Computed values

vdW-DF3-opt1 gives Geᵢ⁰ in GaGeSe (R3̄m, no. 166) (24-atom supercell, referenced to the pure elements) (remark: doubtful: it includes the strain energy of another functional's geometry) a defect formation energy of 2.33 eV.